First-principles data

Boltzmann equation in the hybrid HSE06 predicts that lithium yttrium fluoride (P4/nbm) (temperature: 100) has a direction-averaged lattice thermal conductivity κ_lat at 100 K from the HSE06 phonon BTE of 38.28 W/(m·K), a HSE06-BTE phonon thermal conductivity at 100 K, minimised over all directions of 23.30 W/(m·K), a κ_L,max/κ_L,min at 100 K (HSE06, BTE) of 1.96, a mode-averaged relative phonon linewidth ⟨Γ/ω⟩ (HSE06 + BTE, 100 K) of 0.50 % and a HSE06 BTE fraction of phonon thermal conductivity arising from intermode tunneling at 100 K of 0.00 %.